Calculated properties

r2SCAN predicts that the (112̄3) surface of Rb₂Mo₃O₉(TeO₃) (R3, No. 146) has a surface energy of 0.33 J/m².
r2SCAN+rVV10 predicts that the (011) surface of Rb₄Pd₂PoSe₂S (Pmm2, No. 25) has a surface energy of 0.36 J/m².
r2SCAN predicts that the (20-21) surface of BaPt3Zn2 (P6/mmm) has a surface energy of 1.16 J/m².
r2SCAN+rVV10 predicts that the (112) surface of Li₅Te₄I (I4/mmm, No. 139) (remark: perhaps lowered by a distortion) has a surface energy of 0.01 J/m².
r2SCAN predicts that the (0001) surface of ZnTi₃N₂ (P6₃/mmc, No. 194) has a surface energy of 1.92 J/m².
r2SCAN+rVV10 predicts that the (01-12) surface of AcN (R3m) (remark: may be polar) has a surface energy of 0.82 J/m².
r2SCAN predicts that the (101̄1) surface of lanthanum antimonide (LaSb) (P6̄m2, No. 187) has a surface energy of 0.77 J/m².
r2SCAN gives the (041) surface of TaW₂B (Cmcm, No. 63) a surface energy of 3.96 J/m².
r2SCAN gives the (001) surface of BaMgGe (P4/nmm, No. 129) a surface energy of 0.29 J/m².
r2SCAN predicts that the (221) surface of Fe2NiPt (P4/mmm) has a surface energy of 2.28 J/m².
r2SCAN gives the (221) surface of AuCu3-type YbSn₃ a surface energy of 0.59 J/m².
r2SCAN+rVV10 gives the (401) surface of InSbTe (Pnma, No. 62) a surface energy of 0.51 J/m².
PBEsol predicts that the (112̄1) surface of ScHf₃Be₄Ge₄ (P6̄m2, No. 187) has a surface energy of 1.99 J/m².
r2SCAN gives the (001) surface of Ta₃Tc (P4/nmm, No. 129) a surface energy of 3.27 J/m².
r2SCAN gives the (111) surface of Na₄Tl₄Al₆Si₆O₂₄BrF (P23, No. 195) a surface energy of 0.96 J/m².
r2SCAN gives the (01-12) surface of MgHgS2 (R-3m) a surface energy of 0.24 J/m².